r2SCAN+rVV10 run on Y2Ru2I [P63/mmc] finished: ρ_calc = 6.48 g/cm3, energy relative to the most stable decomposition products = 87 meV atom⁻¹, cohesive energy = 5.31 eV atom⁻¹, electronic density of states at the Fermi level N(EF) = 0.64 per eV per atom
r2SCAN+rVV10 run on Li2SO4 (lithium sulfate) [I4/m, No. 87] finished: min ω_opt(Γ) = 80 cm⁻¹, highest optical phonon frequency for q → 0 including the nonanalytic term = 1218 cm⁻¹
hybrid DFT (HSE06) run on MgSn2WO6 [R3m, No. 160] finished: theoretical E_gap = 2.82 eV
r2SCAN, from the optical spectrum run on SrBi5 [P4/mmm, No. 123] finished: intraband plasma frequency = 6.29 eV
phonons alone in r2SCAN, at 300 K run on half-Heusler MgCuBi finished: electron MFP at 300 K from r²SCAN = 20.9 nm
DFT (r2SCAN) run on PdSiS [Pca21] finished: static εr = 23.2
the learned potential PET-MAD, at its own relaxed structure and not DFT's run on BaPt3P [P4mm, No. 99] finished: mean atomic volume of the MLFF-optimized structure = 19.41 A^3/atom, formation energy ΔEf with structures relaxed and evaluated by a machine-learned interatomic potential = -0.881 eV atom⁻¹, energy relative to competing phases from a machine-learning potential at its own optimized geometries = 43 meV atom⁻¹
PET-OMat, Reuss's bound at 300 K, on a structure that the potential relaxed and DFT didn't run on MgNi2O4 [P2/m, No. 10] finished: Reuss-averaged bulk modulus BR at 300 K (ML potential) = 127 GPa
r2SCAN+rVV10 run on K3Ba3AsP2 [Cmcm, No. 63] finished: V/N = 31.5 A^3/atom
DFT-PBEsol run on TaIrZn [Cmcm, No. 63] finished: ρ_calc = 15.71 g/cm3, electronic density of states at the Fermi level N(EF) = 0.45 per eV per atom
r2SCAN with independent particles and HSE06's gap, where absorption reaches 1 per μm run on NaSrHfSbO6 [F-43m, No. 216] (remark: 0.94 eV above the gap) finished: photon energy at which the absorption coefficient reaches 1 μm⁻¹ = 6.40 eV
r2SCAN+rVV10 run on CsKPdSe2 [Pmmn, No. 59] finished: frequency ω of the phonon with the highest Raman intensity = 197 cm⁻¹, absolute Raman efficiency of the dominant line at wavenumbers greater than 50 cm⁻¹ = 689.0 10⁻⁹ per cm and steradian, total Raman scattering efficiency above 50 cm⁻¹ (excluding LO modes) = 1626.6 10⁻⁹ per cm and steradian, contribution of the strongest Raman mode to the total peak area above 50 cm⁻¹ (without longitudinal optical modes) = 42 %, ω_max(Γ) without LO-TO splitting = 232 cm⁻¹
DFT (LDA) run on K3CuMo2O8 [C2/c], compare: mixture finished: V_LDA = 14.91 A^3/atom, formation energy in the local density approximation = -2.091 eV atom⁻¹
DFT (r2SCAN) run on K3PtH6 [P-3m1, No. 164] finished: V/N = 20.9 A^3/atom
r2SCAN+rVV10 run on BaSnN2 [R-3m, No. 166] finished: total magnetic moment per atom = 0.00 μB per atom
r2SCAN+D4 run on YSeCl [Pnma, No. 62] finished: E_f = -2.41 eV atom⁻¹
anisotropic Eliashberg theory in PBEsol run on SbS2 [R-3m] finished: anisotropic Eliashberg Tc = 14.4 K
DFT (r2SCAN) run on Cu3TaPdTe4 [Cm, No. 8] finished: E_f = -0.27 eV atom⁻¹
DFT (r2SCAN) run on Ti2NbIn [P4/mmm, No. 123] finished: electronic density of states at the Fermi level N(EF) = 1.014 per eV per atom
DFT-PBE run on Ru3RhB6 [P-6m2, No. 187], compare: mixture finished: DFT-PBE atomic volume = 9.51 A^3/atom, energy of formation calculated with the PBE functional = -0.295 eV atom⁻¹
r2SCAN+D3 run on K(NH3)2NH2 [C2221] finished: E_f = -0.40 eV atom⁻¹
DFT (r2SCAN) run on Y2Rh3Si [R-3m, No. 166] finished: total magnetic moment per atom = 0.00 μB per atom
DFT (r2SCAN) run on CrSI [P42/mmc] finished: electron DOS mass = 0.59 m_e, m*e along the lightest axis = 0.11 m_e, largest principal value of the conduction-band effective mass tensor = 2.42 m_e, energy separation to the next conduction band at the CBM = 0.25 eV, DOS effective mass md* for holes = 1.52 m_e, lowest hole effective mass in any crystal direction = 0.53 m_e
GW (G₀W₀@r2SCAN) run on Mg3(BO3)2 [Pnnm] finished: theoretical E_gap = 8.93 eV